We ran r2SCAN+rVV10//rev-vdW-DF2 on on-surface decomposition Al(N(CH3)2)* → Al* + N(CH3)2* over Al/Ru-terminated RuAl(110) (remark: this method puts whole depositions too far uphill; the slab's lower magnetic state isn't used) and found that its reaction energy (each species adsorbed separately) is 0.40 eV. We ran HSE06 hybrid DFT on oxygen vacancy with incorporated nitrogen near the interface between amorphous HfO2 and the amorphous InGa3Zn2O8 beneath it (1.4 Å into the amorphous InGa3Zn2O8 from interface 1) (remark: one site in one model; the glass itself may hold the carrier; the defect moves or rebonds away from this site; a nearby site is lower; a lower state of another sort isn't counted; includes a wider rearrangement of the stack; an unsure charge correction; this method missed its lab check) and found that its transition level above valence band of amorphous InGa3Zn2O8 (+3/+1) is 2.62 eV. We ran RPBE on rescaled r2SCAN geometries on a free-standing (111) nanofilm (thickness 0.71 nm) of cubic Au (gold) in Fm-3m, cubic (3 atomic layers, with 6.8 F atoms/nm² adsorbed in an ordered layer on the top face) and found that its density of states at the Fermi level (per atom of the conductor) is 0.300 states/(eV atom). When the band of the symmetric N-C stretch of CH3 bonded to N (mixed with the rock of CH3 bonded to N; 3 modes per cell) at the reacting site after the step B-O-H* + Hf(NMe2)4 → B-O-Hf(NMe2)3* + HNMe2 (earlier: BCl3 binds at O-H and loses Cl as HCl, then H2O replaces the grafted group's Cl with OH, releasing HCl (twice)) on α-cristobalite SiO2(101) slab bearing 4.9 single silanols (≡Si-OH) per square nanometer of surface (1.6 nm² cell) is calculated with r2SCAN+rVV10 (remark: not checked against measurements; the product may have lower forms), the infrared intensity (per cell, field normal to the surface) is 11 km/mol. When 5 Ti(C6H6)2 + 2 Si2Cl6 + 6 H2 → Ti5Si4 + 10 C6H6 + 12 HCl (Ti5Si4 solid, all other species gaseous) is calculated with CCSD(T) with measured sublimation enthalpies and rev-vdW-DF2's formation energy of the solid, the reaction enthalpy at 298 K is 1.90 eV. When CHC on η2-CuAl(001), Al/Cu termination, axes chosen so that b < c < a is calculated with rev-vdW-DF2, the shortest bond from adsorbate C to surface Al is 2.00 Å, the C-C bond length within the adsorbate is 1.25 Å and the C-H bond length within the adsorbate is 1.08 Å. We ran HSE06 hybrid DFT on a Bi-on-Y substitution (Bi_Y) in bixbyite yttrium oxide (charge -1, spin 1/2, on the Y site with 6 O at a mean 2.28 Å, about C3 symmetry, nucleus: O with 4 Y at 2.25 to 2.32 Å, 5.69 Å from the atom with the most spin, mean of 3 alike) (remark: this charge is never the stable one) and found that its isotropic ¹⁷O hyperfine coupling a is -1.31 MHz, its axial ¹⁷O hyperfine coupling b (A∥ = a + 2b) is -0.29 MHz, its quadrupole coupling eQVzz/h of ¹⁷O is -0.84 MHz, its field-gradient asymmetry η is 0.46, its net spin on the atom (in its Voronoi cell) is 0.001 electrons and its net p spin on the atom (in its PAW sphere) is 0.001 electrons. We ran TASK on r2SCAN geometries on C-doped BP (F-43m, 6.25% of B sites substituted, 2.7×10²¹ cm⁻³) (periodic array of neutral dopants, at the undoped r2SCAN lattice, no spin-orbit coupling) (remark: not checked against measurements) and found that its band velocity relative to the undoped band's (corrected for the array's band folding, at the Fermi surface) is 0.97, its spectral weight kept by the unfolded band (at the Fermi surface) is 80 %, its share of the band on C (at the Fermi surface) is 7.6 % and its share of the band on the replaced atom before doping (at the Fermi surface) is 2.3 %. We ran TASK on In-for-Si substitution near the Si3N4/Si(001) interface (3.9 Å into the Si from interface 1) (remark: one site in one model; shallow levels aren't counted) and found that its stable charge with the Fermi level at the VBM of Si is 0.00 e and its stable charge with the Fermi level at the CBM of Si is -1 e. We ran DD-r2SCAN on Mg on Sc's site next to N on O's site in cubic Sc2O3 in Ia-3 (in its lowest form at each charge) (remark: not checked against measurements) and found that its relaxation volume (charge +3, Fermi level at the valence band top) is 7.3 Å³ and its relaxation volume (charge +3, Fermi level at the conduction band bottom) is 11.2 Å³. We ran rev-vdW-DF2 on solid Re(C5H4I)(CO)3 (C5H4I has SMILES Ic1cc[cH-]c1) (molecular crystal, space group P212121, 4 formula units per primitive cell) (remark: this method missed its lab check on differences between like compounds) and found that its change in zero-point energy on sublimation is -2.3 kJ/mol. We ran r2SCAN meta-GGA on a Ga atom (bonded to 4 O; 3.34 Å from the defect) at an O vacancy (charge +2; the missing O was bonded to 3 In and 1 Ga; nearest metals In at 2.4 Å, Ga at 2.5 Å, In at 2.5 Å, In at 2.6 Å and Ga at 3.3 Å) in a-InGaO (In:Ga = 2:1) (remark: not checked against measurements; a learned potential made the glass; includes a lasting rearrangement of the glass; without the cell's charged background, about 0.2 eV higher per unit of positive charge; with the core hole its sign may differ) and found that its initial-state Ga 1s binding-energy shift (relative to its element's mean in the defect-free film) is 0.20 eV and its initial-state Ga 1s binding-energy shift (relative to the same atom without the defect) is 0.15 eV. When an O atom (bonded to 3 In; 2.70 Å from the defect) at an O vacancy holding two H (charge 0; as two H on metals; the missing O was bonded to 3 In; nearest metals In at 1.8 Å, In at 2.2 Å, In at 2.3 Å, In at 3.1 Å and In at 3.3 Å) in a-InZnO (In:Zn = 5:1) is calculated with r2SCAN meta-GGA (remark: not checked against measurements; a learned potential made the glass; includes a lasting rearrangement of the glass; with the core hole its sign may differ), the initial-state O 1s binding-energy shift (relative to its element's mean in the defect-free film) is -0.46 eV and the initial-state O 1s binding-energy shift (relative to the same atom without the defect) is -0.13 eV. We ran PBEsol on HSE06 geometries on the complex formed by a Ti-on-Ga substitution and a Si-on-Ga substitution (Ti_Ga–Si_Ga) in monoclinic gallium oxide (charge +1, spin 1/2, on the Ga site with 4 O at a mean 1.84 Å and the Ga site with 6 O at a mean 2.00 Å, about Cs symmetry, nucleus: Ga with 4 O at 1.82 to 1.86 Å, 3.3 Å from the atom with the most spin, mean of 2 alike) and found that its quadrupole coupling eQVzz/h of ⁶⁹Ga is 13.2 MHz and its net spin on the atom (in its Voronoi cell) is 0.003 electrons. We ran r2SCAN+rVV10 on the reaction AsH* → As* + H* (decomposition of an adsorbed fragment; the group's H moves to a surface Ge atom that is three or more bonds from its site) bridging neighbouring atoms of two dimers in one row (Ge and Ge) on otherwise bare Ge(001)-(2×1) (2.56 nm² cell) (remark: its electronic state is in doubt; other bonds change too; the surface rearranged as it relaxed) and found that its zero-point correction to the activation barrier is -0.11 eV. We ran r2SCAN on r2SCAN+rVV10 geometries on a Ti atom (bonded to 4 Br, and to O and 2 Ru of the surface) of intact adsorbed TiBr4 on Ru(0001) slab with an ordered (2×2) overlayer of O adatoms in threefold hcp positions (¼ monolayer) (coverage 0.99 per nm²) (remark: partly dissociated, with a bond stretched by over 18%; at best metastable, as a reacted form is lower; a bond of the surface opens) and found that its Bader charge of Ti (ground state) is 1.82 e, its Bader charge of Ti (with the core hole, counting its charge) is 1.45 e and its adsorbate's gain of Bader electrons with the core hole (which overstates the charge transfer) is 1.20. We ran optB88-vdW//rev-vdW-DF2 on the reaction Ir(MeCp)(cod)* + H* → Ir(cod)* + MeCpH* on Ir(100) (MeCpH: 1-methylcyclopentadiene, cod: 1,5-cyclooctadiene) (remark: this method puts whole depositions too far uphill) and found that its reaction energy (each species adsorbed separately) is -3.34 eV. When the step along [010] on the (100) surface of Mo in Im-3m (unreconstructed, one layer high, from the vicinal (901) surface with terraces 14.1 Å wide) is calculated with r2SCAN+rVV10 on rescaled PBEsol geometries (remark: this method missed its lab check; not converged with the slab's thickness or the k-mesh), the step formation energy per period is -6 meV and the step formation energy per length is -1.8 meV/Å. When Re on Co's site in CoSi2 in Fm-3m (rich limits set by the pure elements or spontaneous vacancies, ignoring other compounds) is calculated with optB86b-vdW on r2SCAN geometries (remark: not checked against measurements), the solution energy (Co-rich, Re from bulk Re) is 2.45 eV and the solution energy (Si-rich, Re from bulk Re) is 1.10 eV. We ran r2SCAN+rVV10 on Pt(MeCp)Me3 adsorbed on amorphous HfO2 with 6.7 F per nm² (coverage 0.84 per nm², intact) (remark: one small patch, and a learned potential made the glass; the surface is metastable, as it has a lower form) and found that its net Bader charge on the adsorbate is 0.06 e and its vacuum level shift on adsorption is -0.37 eV. When Fe on La's site in hexagonal La2O3 in P-3m1 (charge +3, spin 2, about C1 symmetry, nucleus: Fe with 4 O at 1.70 to 1.73 Å, part of the defect and with the most spin) is calculated with HSE06 hybrid DFT (remark: transition-metal guests' couplings missed their lab check; this charge is never the stable one; a lower, rearranged state exists; the orbital term is left out, and may be large), the principal ⁵⁷Fe hyperfine value (smallest in size) is -8.10 MHz, the principal ⁵⁷Fe hyperfine value (middle in size) is -8.64 MHz, the principal ⁵⁷Fe hyperfine value (largest in size) is -12.2 MHz and the core-polarization part of the isotropic ⁵⁷Fe hyperfine coupling is -21.0 MHz. When a Ga-on-Ti substitution (Ga_Ti) in tetragonal TiTaN2 in I4_1/amd, tetragonal (an ordered alloy) is calculated with r2SCAN meta-GGA (remark: not checked against measurements), the solution energy (against bulk Ga and bulk Ti) is 3.98 eV. When the complex formed by an O-on-C substitution and a C-on-Si antisite (O_C–C_Si) in 4H-silicon carbide (4H polytype, charge +1, spin 1/2, on the hexagonal site of C and the quasi-cubic site of Si, about Cs symmetry, nucleus: Si with 4 C at 1.88 to 1.91 Å, 2.68 Å from the atom with the most spin) is calculated with PBEsol on HSE06 geometries, the net spin on the atom (in its Voronoi cell) is 0.037 electrons. When a free-standing (111) film of 6 cation layers cut from monoclinic (P21/c) Hf0.5Zr0.5O2 (Hf and Zr in alternate planes, bare, doped with 1 Sr for Hf and 1 O vacancy per 49 Å² cell, dopants in the outermost cation layer) is calculated with LDA on r2SCAN+rVV10 geometries (remark: not checked against measurements), the solution energy (taking up rock-salt SrO and giving off monoclinic HfO2) is -0.602 eV per Sr and the change on doping in the vacuum-level step (face near the dopants minus far face) is -0.43 eV. When the gas-phase conversion of Ti(OH)3Cl to Ti(OH)4 via protonolysis by H2O with release of HCl is calculated with ωB97M-V//ωB97X-D3(BJ) (remark: this method missed its lab check on transition metals' reaction enthalpies), the reaction enthalpy at 298 K is 29.6 kJ/mol, the Gibbs energy of reaction at 100 °C and 1 bar is 31.5 kJ/mol, the Gibbs energy of reaction at 200 °C and 1 bar is 31.8 kJ/mol, the Gibbs energy of reaction at 300 °C and 1 bar is 31.9 kJ/mol and the Gibbs energy of reaction at 400 °C and 1 bar is 31.8 kJ/mol. We ran HSE06 ΔSCF on r2SCAN+rVV10 geometries on a C atom (in a molecule with no bond to the surface; bonded to 3 C and Pt) of intact adsorbed Pt(MeCp)Me3 on hydroxylated α-Al2O3(0001) termination with 15.3 μ-OH/nm² (coverage 0.73 per nm²) (remark: not checked against measurements) and found that its core-level C 1s binding-energy shift (relative to C bonded to 3 C and Pt in gaseous Pt(MeCp)Me3) is -0.83 eV. When a C atom (bonded to H, O and C, and to O of the surface) of intact adsorbed MeCHO on ZrO2(-111) (monoclinic, hydroxylated, bridging OH at 4.5 nm⁻²) (coverage 0.75 per nm²) is calculated with r2SCAN on r2SCAN+rVV10 geometries (remark: a bond of the surface opens), the Bader charge of C (ground state) is 1.05 e, the Bader charge of C (with the core hole, counting its charge) is -0.05 e and the adsorbate's gain of Bader electrons with the core hole (which overstates the charge transfer) is 0.58. When monolayer GeS (SnS type) (in a form that is relaxed from a start with the two planes slid opposite ways, and the metals close together between the chalcogens, on the polar form's lattice) is calculated with DFT-LDA (remark: not checked against measurements), the energy relative to the polar form is 131.20 meV per 4-atom cell. We ran RPBE on rescaled rev-vdW-DF2 geometries on Ag in place of one Si atom 2.7 Å below the Si-terminated hexagonal MoSi2(10-11) surface (remark: the same calculation in rev-vdW-DF2 missed its lab check on pure metals) and found that its substitution energy (Ag taken from solid Ag, Si returned to solid Si) is 2.37 eV and its segregation energy (from the like site 4.5 Å deep, negative if this site is favored) is -0.22 eV. We ran r2SCAN+rVV10 on the reaction Bi(CH3)3(g) → Bi(CH3)2* + CH3* (dissociative adsorption; Bi(CH3)2 goes to the P atom and CH3 to the Ga atom) at two bonded surface atoms (bare Ga and bare P) on clean GaP(110) (1.25 nm² cell) (remark: so low a frequency is only rough) and found that its lower bound on the transition state's imaginary frequency is 80 cm-1. We ran LAK on r2SCAN geometries on an In atom (bonded to 5 O; 3.59 Å from the defect) at an O vacancy (charge +2; the missing O was bonded to 3 In and 1 Zn; nearest metals In at 2.3 Å, In at 2.5 Å, In at 2.6 Å, In at 2.8 Å and Zn at 2.9 Å) in a-InZnO (In:Zn = 2:1) (remark: such values missed their lab check, which had only other elements; a learned potential made the glass; includes a lasting rearrangement of the glass; the sign means little, as η is near 1) and found that its quadrupole coupling C_Q of ¹¹⁵In is 161 MHz. When an F atom (in F3S, which has no bond to the surface; bonded to S; F-S 1.53 Å) of reacted SF6 (split into F3S (with no bond to the surface), 2 × F (on In) and F (on P)) on bare InP(110) (coverage 0.68 per nm²) is calculated with PBEsol ΔSCF on r2SCAN+rVV10 geometries (remark: its lab check passed, but had no case like this; other products may be lower; less sure, as electrons probably drifted into a level that the hole pulls down; a charge-transfer final state, so the main line may lie higher), the core-level F 1s binding energy (from the vacuum level of the adsorbate-free surface, calibrated to one measured line) is 693.03 eV.